When tetragonal Co2MnAl [P4/mmm] is calculated with DFT-PBEsol, the computed E_gap is 0.0 eV.
We ran DFT-r2SCAN on tetragonal Ta2NbRu [P4/mmm] (-2.25% (100) biaxial strain) and found that its c-axis length is 3.137 angstrom, its calculated density is 14.17 g cm⁻³, its average nearest-neighbor distance is 2.723 angstrom, its shortest center-to-vertex distance in the Ru coordination polyhedron is 2.723 angstrom, its largest Ru–ligand distance in the first coordination shell is 2.811 angstrom and its strain component in the direction normal to (100) is 2.391 %.
When tetragonal SnCdS2 [P4/mmm] is calculated with r2SCAN+rVV10, the calculated density is 5.573 g cm⁻³, the average nearest-neighbor distance is 2.799 angstrom, the length of lattice vector a is 3.964 angstrom, the c-axis length is 5.599 angstrom and the mean distance between the cadmium site and the 3 closest atoms is 2.801 angstrom.
We ran DFT-HSE06 on PbGaAlO4 [P4/nbm] and found that its atomic volume is 15 Å³/atom.
We ran DFT-r2SCAN on YRhAuCd [Pmmm] and found that its calculated density is 10.77 g cm⁻³, its average nearest-neighbor distance is 2.873 angstrom, its length of lattice vector a is 3.646 angstrom, its length of lattice vector b is 4.440 angstrom, its c-axis length is 4.773 angstrom and its mean distance between the cadmium site and the 12 closest atoms is 3.045 angstrom.
When monoclinic BeHgZn3S3Te2 [Cm] is calculated with DFT-HSE06, the computed direct band gap is 1.531 eV.
When trigonal GaAl2N3 [P3m1] (-1% (0001) biaxial strain) is calculated with DFT-PBEsol, the energy relative to the unstrained structure is 3.508 meV per atom and the avg. in-plane stress (+ = tension) is -4.918 GPa.
When cubic TiCoCuSn [F-43m] is calculated with DFT-PBEsol, the ΔEf is -0.3 eV per atom.